Computed values

## Ga$_{2}$Te$_{2}$Se in No. 9
r2SCAN+rVV10 and r2SCAN results
elastic constant (C44): 20.9 GPa
elastic constant (C55): 18.9 GPa
elastic constant (C66): 13.0 GPa
elastic constant (C15): 0.8 GPa
elastic constant (C25): -1.0 GPa
elastic constant (C35): 2.8 GPa

## NiBiB$_{3}$O$_{7}$ in No. 39
r2SCAN+U and HSE06 results
elastic constant (C11): 319 GPa
elastic constant (C12): 74.5 GPa
elastic constant (C13): 61.4 GPa
elastic constant (C22): 382 GPa
elastic constant (C23): 95.8 GPa
elastic constant (C33): 301 GPa

## Al$_{4}$InAgSe$_{8}$ in No. 5
r2SCAN+rVV10 and r2SCAN results
elastic constant (C46): 0.3 GPa

## CdAg$_{2}$GeTe$_{4}$ in No. 82
r2SCAN+rVV10 and r2SCAN results
elastic constant (C11): 57.8 GPa
elastic constant (C12): 39.5 GPa
elastic constant (C13): 41.2 GPa
elastic constant (C33): 55.8 GPa
elastic constant (C44): 18.8 GPa
elastic constant (C66): 19.0 GPa

## CaH$_{4}$C$_{4}$O$_{6}$ in No. 20
r2SCAN results
elastic constant (C11): 126 GPa
elastic constant (C12): 21.5 GPa
elastic constant (C13): 37.1 GPa
elastic constant (C22): 140 GPa
elastic constant (C23): 32.4 GPa
elastic constant (C33): 65.7 GPa

## BaMnSi3O9 in P-6c2
r2SCAN+U and HSE06 results
elastic constant (C11): 213 GPa
elastic constant (C12): 77.3 GPa
elastic constant (C13): 90.3 GPa
elastic constant (C33): 236 GPa
elastic constant (C44): 68.2 GPa

## CuGe$_{2}$P$_{3}$ in No. 9
r2SCAN results
elastic constant (C44): 50.2 GPa
elastic constant (C55): 51.1 GPa
elastic constant (C66): 65.8 GPa
elastic constant (C15): 15.5 GPa
elastic constant (C25): -15.5 GPa
elastic constant (C35): 0.0 GPa

## VAs$_{2}$O$_{7}$ in No. 4
r2SCAN+U and HSE06 results
elastic constant (C44): 51.6 GPa
elastic constant (C55): 32.5 GPa
elastic constant (C66): 42.7 GPa
elastic constant (C15): -26.8 GPa
elastic constant (C25): -25.2 GPa
elastic constant (C35): -23.4 GPa

## RhCoAgF$_{6}$ in No. 149
r2SCAN+U and HSE06 results
elastic constant (C11): 103 GPa
elastic constant (C12): 62.6 GPa
elastic constant (C13): 46.3 GPa
elastic constant (C33): 50.8 GPa
elastic constant (C44): 17.2 GPa
elastic constant (C15): -4.5 GPa

## ZnInPS in R3m
r2SCAN results
elastic constant (C11): 119 GPa
elastic constant (C12): 46.7 GPa
elastic constant (C13): 40.2 GPa
elastic constant (C33): 131 GPa
elastic constant (C44): 28.1 GPa
elastic constant (C14): -10.9 GPa

## Al$_{7}$InN$_{8}$ in No. 8
r2SCAN results
elastic constant (C11): 368 GPa
elastic constant (C12): 105 GPa
elastic constant (C13): 107 GPa
elastic constant (C22): 368 GPa
elastic constant (C23): 133 GPa
elastic constant (C33): 373 GPa

## AlAgLa$_{2}$S$_{5}$ in No. 36
r2SCAN results
elastic constant (C11): 147 GPa
elastic constant (C12): 50.6 GPa
elastic constant (C13): 49.9 GPa
elastic constant (C22): 77.0 GPa
elastic constant (C23): 48.8 GPa
elastic constant (C33): 96.6 GPa

## mullite-type Al$_{5}$O$_{9}$B
r2SCAN results
elastic constant (C44): 84.3 GPa
elastic constant (C55): 102 GPa
elastic constant (C66): 81.7 GPa

## SnBeAg$_{2}$Se$_{4}$ in No. 82
r2SCAN+rVV10 and r2SCAN results
elastic constant (C11): 78.3 GPa
elastic constant (C12): 53.2 GPa
elastic constant (C13): 52.2 GPa
elastic constant (C33): 67.8 GPa
elastic constant (C44): 16.4 GPa
elastic constant (C66): 26.8 GPa

## SnB$_{4}$S$_{7}$ in No. 31
r2SCAN results
elastic constant (C44): 41.9 GPa
elastic constant (C55): 51.0 GPa
elastic constant (C66): 59.0 GPa

## SrCa$_{2}$Te$_{3}$O$_{9}$ in No. 4
r2SCAN results
elastic constant (C11): 28.9 GPa
elastic constant (C12): 16.4 GPa
elastic constant (C13): 16.1 GPa
elastic constant (C22): 95.6 GPa
elastic constant (C23): 18.9 GPa
elastic constant (C33): 70.2 GPa

## WCrGaO$_{6}$ in No. 102
r2SCAN+U and HSE06 results
elastic constant (C11): 302 GPa
elastic constant (C12): 207 GPa
elastic constant (C13): 151 GPa
elastic constant (C33): 469 GPa
elastic constant (C44): 117 GPa
elastic constant (C66): 216 GPa

## MgCu$_{2}$SiSe$_{3}$S in No. 8
r2SCAN results
elastic constant (C44): 37.1 GPa
elastic constant (C55): 38.4 GPa
elastic constant (C66): 17.5 GPa
elastic constant (C15): -0.4 GPa
elastic constant (C25): -0.6 GPa
elastic constant (C35): -0.9 GPa

## InBi$_{3}$Se$_{6}$ in No. 36
r2SCAN+rVV10 and r2SCAN results
elastic constant (C44): 13.2 GPa
elastic constant (C55): 15.6 GPa
elastic constant (C66): 10.8 GPa

## BeZnSe$_{2}$ in No. 26
r2SCAN results
elastic constant (C11): 125 GPa
elastic constant (C12): 48.1 GPa
elastic constant (C13): 33.6 GPa
elastic constant (C22): 131 GPa
elastic constant (C23): 36.4 GPa
elastic constant (C33): 154 GPa

## La$_{2}$BaGe$_{2}$S$_{8}$ in No. 9
r2SCAN+rVV10 and r2SCAN results
elastic constant (C44): 12.7 GPa
elastic constant (C55): 11.1 GPa
elastic constant (C66): 13.9 GPa
elastic constant (C15): 3.2 GPa
elastic constant (C25): 0.7 GPa
elastic constant (C35): 1.2 GPa

## VLiCs$_{2}$O$_{4}$ in No. 36
r2SCAN results
elastic constant (C44): 5.5 GPa
elastic constant (C55): 6.2 GPa
elastic constant (C66): 11.0 GPa

## In7GaP8 in F-43m
r2SCAN+rVV10 and r2SCAN results
elastic constant (C11): 104 GPa
elastic constant (C12): 57.1 GPa
elastic constant (C44): 47.7 GPa

## AlGa$_{7}$P$_{8}$ in No. 216
r2SCAN results
elastic constant (C11): 141 GPa
elastic constant (C12): 61.5 GPa
elastic constant (C44): 72.1 GPa

## RuLaCa$_{2}$O$_{6}$ in No. 7
r2SCAN and HSE06 results
elastic constant (C46): 6.0 GPa

## SnAg$_{2}$BaSe$_{2}$S$_{2}$ in No. 5
r2SCAN+rVV10 and r2SCAN results
elastic constant (C46): -2.6 GPa

## BaCu(PO4)F in P212121
r2SCAN and HSE06 results
elastic constant (C11): 107 GPa
elastic constant (C12): 58.0 GPa
elastic constant (C13): 64.9 GPa
elastic constant (C22): 153 GPa
elastic constant (C23): 62.5 GPa
elastic constant (C33): 143 GPa

## SrGeOS2 in P212121
r2SCAN results
elastic constant (C11): 41.9 GPa
elastic constant (C12): 21.3 GPa
elastic constant (C13): 17.4 GPa
elastic constant (C22): 79.4 GPa
elastic constant (C23): 22.2 GPa
elastic constant (C33): 45.6 GPa

## Sr2InTiS5 in Cmc21
r2SCAN and HSE06 results
elastic constant (C44): 29.4 GPa
elastic constant (C55): 29.5 GPa
elastic constant (C66): 30.6 GPa

## NbCa$_{2}$O$_{3}$N in No. 36
r2SCAN results
elastic constant (C44): 52.6 GPa
elastic constant (C55): 61.4 GPa
elastic constant (C66): 60.9 GPa

## Ag$_{2}$GeSe$_{2}$S in No. 36
r2SCAN+rVV10 and r2SCAN results
elastic constant (C44): 10.4 GPa
elastic constant (C55): 13.7 GPa
elastic constant (C66): 11.2 GPa

## V2OF7 in Cm
r2SCAN+U+rVV10 and HSE06 results
elastic constant (C44): 1.5 GPa
elastic constant (C55): 17.4 GPa
elastic constant (C66): 1.8 GPa
elastic constant (C15): -5.4 GPa
elastic constant (C25): 0.9 GPa
elastic constant (C35): -5.2 GPa